{"formula": "scheelite hafnium germanate", "case": "F_O defect, substitution level 1/16", "xc": "DFT (PBEsol)", "lattice constant a [Å]": 4.919, "lattice constant c [Å]": 10.46, "mean distance from the doped site to its nearest neighbour [Å]": 2.083, "change in volume per atom [%]": 2.537}
{"formula": "(112̄0)-oriented CdZnS₂ surface", "sg": "P3m1, trigonal", "case": "5.9 Å slab", "xc": "WC", "ionization energy [eV]": 6.05}
{"formula": "(112̄0)-oriented In₂GaAs₃ surface", "sg": "P3m1, trigonal", "case": "8.4 Å slab", "xc": "DFT-LDA", "calculated band gap [eV]": 0.91}
{"formula": "Mo₂GaC MAX phase", "sg": "P6₃/mmc, hexagonal", "case": "neutral v_Ga defect, vs. pure elements, 32 atoms/cell", "xc": "DFT (PBE)", "remark": "doubtful: it includes the strain energy of another functional's geometry", "formation energy [eV]": 1.84}
{"formula": "Al₄PAs₂Sb", "sg": "P4̄2m, tetragonal", "case": "N_P defect, substitution level 1/8", "xc": "r2SCAN+D4", "substitution energy [eV]": 0.37}
{"formula": "(112̄0)-oriented wurtzite zinc telluride surface", "sg": "P6₃mc, hexagonal", "case": "8.6 Å slab", "xc": "DFT (PBEsol)", "mean distance to the nearest neighbour [Å]": 2.582, "distance between the film's outermost nuclei [Å]": 6.826, "shortest distance between two atoms [Å]": 2.563}
{"formula": "BaSrMn₂O₆", "sg": "P6̄m2, hexagonal", "xc": "DFT (PBE)", "remark": "not the ground state", "largest spin moment on one atom [μB]": 2.805}
{"formula": "(112̄0)-oriented SrCaO₂ surface", "sg": "P6̄m2, hexagonal", "case": "5.1 Å slab", "xc": "PBE+D3(BJ)", "calculated smallest direct gap [eV]": 0.796}